At the r2SCAN+rVV10 level, the band of the rock of SH2 bonded to Zn (mixed with the bend of SH bonded to Zn; the lower in wavenumber of 2 such; 3 modes per cell) on zinc-blende ZnS(110), with one H2S for each top Zn, a third of them split into SH and H (1.2 nm² cell) shows an ω_harm (lowest mode of the band) of 593 cm⁻¹ and a maximum harmonic wavenumber among the band's modes of 614 cm⁻¹.
According to optB88-vdW//r2SCAN+rVV10, the reaction Hf(NEtMe)4 → C12H31HfN4* + H* (by C-H scission; Hf(NEtMe)4 = tetrakis(ethylmethylamido)hafnium) at a full inhibitor layer of acetylacetone (enol) (bound by Hacac → C5H7O2* + ½ H2; 2.5 per nm²) on clean Ru(0001) (1.57 nm² periodic slab model) (remark: not checked against measurements; a product has no bond to the surface, and might desorb; the inhibitors move aside, over an unknown barrier) has a reaction energy to the adsorbed products, relative to the separated reactants of -0.29 eV.
At the HSE06 on r2SCAN geometries level, an H atom (neighbours Ga at 1.60 Å (which has 3 O), Ga at 2.20 Å (3 O), In at 2.23 Å (4 O); nearest O at 2.65 and 2.69 Å) at an O vacancy holding one H (charge 0; as H on metal; the missing O was bonded to 1 In, 2 Ga and 1 Zn; nearest metals Ga at 1.7 Å, In at 1.8 Å, Ga at 2.1 Å, Zn at 2.6 Å and Zn at 3.6 Å) in amorphous In-Ga-Zn oxide (In:Ga:Zn = 1:2:1) (remark: not checked against measurements; a learned potential made the glass; this form is never the stable one in HSE06) shows an isotropic hyperfine coupling a_iso(¹H) of 114 MHz, a ¹H A-tensor principal value (smallest by absolute value) of 105 MHz, a ¹H hyperfine coupling tensor principal component (intermediate in magnitude) of 107 MHz and a largest-magnitude principal value of the ¹H hyperfine tensor of 130 MHz.
At the r2SCAN+rVV10 level, the reaction GeCl4(g) → GeCl3* + Cl* (dissociative adsorption) at two bonded surface atoms (bare Si and bare Si) on otherwise H-covered Si(110) (1.25 nm² cell) shows a change in activation energy on including ZPE, with the adsorbed state as the initial state of 0.00 eV, a ΔZPE of the transition state relative to the separated reactants of 0.01 eV, a zero-point vibrational contribution to ΔE_ads in the pre-reaction state of 0.01 eV and a ΔZPE of reaction (separated reactants → product) of 0.05 eV.
At the harmonic transition-state theory on r2SCAN+rVV10//rev-vdW-DF2 level, SiOC(CH3)(CHC(CH3)(O))* → acac* + Si* on the Rh(111) surface (acac: acetylacetonate) (remark: the same calculation in rev-vdW-DF2 missed its lab check on barriers; the slab's lower magnetic state isn't used) shows a log10 k_fwd (s⁻¹) at 200 °C of 3.8, a log10 k_fwd (s⁻¹) at 300 °C of 5.5, a log10 k_fwd (s⁻¹) at 400 °C of 6.7 and a lg(k_rev/s⁻¹) at 300 °C, site-normalised, unit coverages of 7.9.
According to DFT-HSE06, the V(O)–F(O) complex in monoclinic zirconium(IV) oxide (P21/c) (charge 0, spin 1/2, on the O site with 4 Zr at a mean 2.21 Å and the O site with 3 Zr at a mean 2.09 Å, about C1 symmetry, nucleus: Zr with 6 O at 2.09 to 2.26 Å, 3.34 Å from the atom with the most spin) (remark: hardly checked against measurements for such a metal; much of the isotropic part may be the PAW potential's error; the isotropic part is numerically unsure by about 3 MHz; the orbital term is left out, and may be large; the isotropic part lacks core polarization) has an A(⁹¹Zr) principal value (smallest in magnitude) of 10.6 MHz, a ⁹¹Zr principal hyperfine coupling constant of intermediate magnitude of 26.5 MHz and an A(⁹¹Zr) principal value (largest in magnitude) of 32.7 MHz.
At the transition-state theory on ωB97M-V//r2SCAN+rVV10 level, the reaction [C4H9O3P]H* + Hf(OtBu)4 → [C4H9O3P]Hf(OtBu)3* + tBuOH (Hf(OtBu)4 = tetrakis(tert-butoxo)hafnium) at a full inhibitor layer of butylphosphonic acid (bound by BuPO3H2 + OH* → PC4H10O3* + H2O; 3.4 per nm²) on a-SiO2 with a surface OH coverage of 4.1 per nm² (A = 1.45 nm², P = 10 Pa) (remark: not checked against measurements; from a constrained structure, not a true saddle; one patch of a glass that a learned potential made; the slab has a lower form; the top may be a constrained point on the way into the layer; with estimated vibrations) shows a log10 of the reaction probability at 250 °C of -4.2.
According to scalar-relativistic PBE0, the P + Ni system (two neutral atoms in free space) (state: lowest found, energy reference: free atoms) (remark: not checked against measurements) has an interaction energy ΔE_int at 1.1 Å of 31.41 eV, an interaction energy ΔE_int at 1.2 Å of 18.90 eV, an interaction energy ΔE_int at 1.3 Å of 10.99 eV, an interaction energy ΔE_int at 1.4 Å of 5.877 eV, an interaction energy ΔE_int at 1.5 Å of 2.498 eV and an interaction energy ΔE_int at 1.6 Å of 0.379 eV.
At the LAK on r2SCAN geometries level, an In atom (bonded to 5 O; to 6 O without the defect; 3.85 Å from the defect) at an O vacancy holding one H (charge -1; as H on metal; the missing O was bonded to 1 In, 1 Ga and 2 Zn; nearest metals Zn at 1.9 Å, Zn at 1.9 Å, In at 2.5 Å, Ga at 2.9 Å and In at 3.4 Å) in amorphous In-Ga-Zn-O (In:Ga:Zn = 1:1:2) (remark: such values missed their lab check, which had only other elements; a learned potential made the glass; it may ionize in a larger cell; metals trap two of the electrons, and in HSE06 such forms are almost never as stable as charge +1; includes a lasting rearrangement of the glass) shows a ¹¹⁵In NMR quadrupolar coupling parameter C_Q of -235 MHz.
At the DFT-r2SCAN level, La interstitial in a-Al2O3 (charge q = +3, average of all cells) (remark: not checked against measurements; a learned potential made the glass; a lower path may be missing) shows an energy barrier to migrate 10 Å from the most stable site of 5.26 eV.
According to r2SCAN+rVV10, AlCl3 on hydroxylated h-La2O3(0001) (10.0 OH/nm²) (adsorbed without dissociation, 0.83/nm²) (remark: partly dissociated, with a bond stretched by over 18%; one of several forms of this termination; the surface is metastable, as it has a lower form; a bond of the surface opens) has a shortest Cl-La bond length between adsorbate and surface of 3.01 angstrom, a shortest Al-O bond length between adsorbate and surface of 1.83 angstrom, an O-H(surf)···Cl hydrogen bond length (shortest, H···Cl) of 2.43 angstrom and a largest adsorption-induced change in Al-Cl bond length of 0.386 angstrom.
At the r2SCAN+rVV10//rev-vdW-DF2 level, I2 on the Si-terminated (10-12) surface of NbSi2 (remark: the same calculation in rev-vdW-DF2 missed its lab check on binding energies; some starts fell apart, so it may be short-lived) shows a free energy of adsorption with harmonic vibrational contributions at 200 °C and 10 Pa of 0.42 eV, a free energy of adsorption with harmonic vibrational contributions at 300 °C and 10 Pa of 0.65 eV and a free energy of adsorption with harmonic vibrational contributions at 400 °C and 10 Pa of 0.87 eV.
According to transition-state theory on r2SCAN+rVV10, the reaction O-H* + Hf(NMe2)4 → O-Hf(NMe2)3* + HNMe2 (Hf(NMe2)4 = tetrakis(dimethylamido)hafnium) at a full inhibitor layer of (dimethylamino)trimethylsilane (bound by SiMe3(NMe2) + H* → SiC3H9* + C2H7N; 3.4 per nm²), less one molecule per cell, on a-TiO2 with a surface OH coverage of 4.1 per nm² (A = 1.46 nm², P = 10 Pa) (remark: not checked against measurements; one patch of a glass that a learned potential made; with estimated vibrations) has a log10 A (s⁻¹), reaction from the adsorbed state, 250 °C of 9.1, a log10(k/s⁻¹) from the adsorbed state at 250 °C of 9.3, a lg(k_rev/s⁻¹), T = 250 °C of 3.1, an Arrhenius activation energy for desorption of the gaseous product at 250 °C of 0.62 eV, a lg(A/s⁻¹), desorption of the gaseous product, T = 250 °C of 18.0 and a log10(k_des/s⁻¹) of the gaseous product at 250 °C of 12.1.
At the r2SCAN on r2SCAN+rVV10 geometries level, a W atom (bonded to 5 Cl, and to Ni of the surface) of intact adsorbed WCl5 on bare NiAl(110) (coverage 1.08 per nm²) (remark: may include a change of magnetic state) shows a final-state Bader charge of W, including the core-hole charge of 1.31 e, a local spin moment of W in the presence of the core hole of -1.88 μB and a ΔN_Bader of the adsorbate (core-hole state minus ground state, overestimates charge transfer) of 1.10.
At the DD-PBE0 level, incorporated water (one molecule, as H2O or two hydroxyls) in amorphous In-Ga-Zn-O with [In]:[Ga]:[Zn] = 3:1:1 (at a site beside a void where it rests at charge 0 as two hydroxyls, with O bonded to Zn at 2.05 Å, In at 2.10 Å, In at 2.53 Å, and O bonded to In at 2.19 Å, In at 2.22 Å, In at 2.33 Å) (remark: a learned potential made the glass; not checked against measurements, and a related check on crystals missed; one site in one model) shows an energy change on splitting the molecule into two hydroxyl groups of -0.59 eV.
According to DFT-r2SCAN, Ge-doped monoclinic Hf0.5Zr0.5O2 (P21/c) with 3.12% of cation sites doped and uncompensated O vacancies on 3.12% of O sites (fully relaxed, single Zr16Hf15GeO62 SQS) (remark: not checked against measurements) has a shortest edge length of the pseudo-cubic unit cell of 5.136 angstrom, a middle pseudocubic lattice parameter of 5.190 angstrom and a pseudocubic long-axis length of 5.329 angstrom.
According to r2SCAN+rVV10, Be-doped m-ZrO2 (P21/c), 3.12 cat% Be, with 1.56% compensating O vacancies (0% biaxial strain relative to the polar phase's (001) plane, lowest-energy orientation for this phase, one Zr31BeO63 SQS cell) has an average effective coordination number of Be of 3.0, a mean interatomic distance from Be to its bonded neighbors of 1.570 angstrom, an average effective coordination number of Zr of 6.6, a mean interatomic distance from Zr to its bonded neighbors of 2.139 angstrom, an average effective coordination number of O of 3.3 and a mean interatomic distance from O to its bonded neighbors of 2.111 angstrom.
At the DFT-PBEsol level, Pca2₁ HfO2 with 6.25% Ni on cation sites, compensated by vacancies on 3.12% of O sites (stress-free, one SQS (Hf30Ni2O62), homogeneous switching, polar layers become spacers and spacers become polar) (remark: not checked against measurements) shows an energy of the switched state relative to the initial state, with the dopant sites unchanged of 34.6 meV per formula unit and a half the switched polarization along c of 46.0 μC/cm².
At the harmonic transition-state theory on rev-vdW-DF2 level, the dissociation of adsorbed SiBr3 into adsorbed SiBr2 and Br on Si/Ti-terminated C54 TiSi2(131) (a < b < c setting) (remark: this method missed its lab check on barriers; a reactant or product has no intact minimum; further bonds break past the saddle) shows a log10 k_fwd (s⁻¹) at 200 °C of 11.9, a log10 k_fwd (s⁻¹) at 300 °C of 12.1 and a log10 k_fwd (s⁻¹) at 400 °C of 12.2.
According to ωB97M-V//ωB97X-D3(BJ), the gas-phase dissociation Ir(C5Me5)(CO) → Ir(CO) + C5Me5 (remark: not checked against measurements; a ground state's spin is unsure) has a bond dissociation energy at 0 K of 3.27 eV.
At the r2SCAN+rVV10 level, the tetragonal (P42/nmc) phase of HfO2 with cation-site Ta on 12.5% of cation sites and anion-site N on 6.25% of anion sites (fully relaxed, single Hf28Ta4O60N4 SQS) (remark: the tetragonal cell is distorted, and is tetragonal only on average) shows an average effective coordination number of Ta of 5.7, a mean interatomic distance from Ta to its bonded neighbors of 2.015 angstrom, an average effective coordination number of Hf of 6.5, a mean interatomic distance from Hf to its bonded neighbors of 2.131 angstrom, an average effective coordination number of O of 3.2 and a mean interatomic distance from O to its bonded neighbors of 2.118 angstrom.
According to r2SCAN+rVV10 on rescaled rev-vdW-DF2 geometries, silicon replacing one nickel atom 0.5 Å beneath the NiSi(111) surface terminated by nickel and silicon (c > a > b cell setting) (remark: the same calculation in rev-vdW-DF2 missed its lab check on pure metals; a host atom moved far off its site) has an E_sub (Si from Si(s), Ni to FM Ni(s)) of 0.88 eV and an energy of the impurity at this site relative to the same kind of site 4.0 Å deep (negative means more stable here) of -1.64 eV.
According to harmonic transition-state theory on RPBE//rev-vdW-DF2, the reaction MoHCp(CO)* → MoH(Cp)* + CO* on Mo(110) (remark: only an estimate, as no saddle converged; further bonds break past the saddle) has a log10 k_fwd (s⁻¹) at 200 °C of 3.6, a log10 k_fwd (s⁻¹) at 300 °C of 5.4, a log10 k_fwd (s⁻¹) at 400 °C of 6.6 and a lg(k_rev/s⁻¹) at 300 °C, site-normalised, unit coverages of 13.1.
According to rev-vdW-DF2//r2SCAN+rVV10, the reaction N-H* + Ru(EtCp)2 → N-Ru(EtCp)* + EtCpH (Ru(EtCp)2 = bis(ethylcyclopentadienyl)ruthenium) at a full inhibitor layer of benzoic acid (bound by PhCOOH + NH2* → C7H5O2* + NH3; 4.3 per nm²) on a-Si3N4 slab terminated by NH2 (4.3 nm⁻²) and NH (4.3 nm⁻²) (1.16 nm² periodic slab model) (remark: not checked against measurements; from a constrained structure, not a true saddle; its edge-sharing tetrahedra may be unusually reactive; one patch of a glass that a learned potential made; the slab has a lower form) has an apparent activation energy relative to the separated reactants of 9.40 eV, a barrier height measured from the adsorbed state of 10.04 eV and a TS energy on the inhibited surface relative to that on the uninhibited surface, each at its best site of 7.78 eV.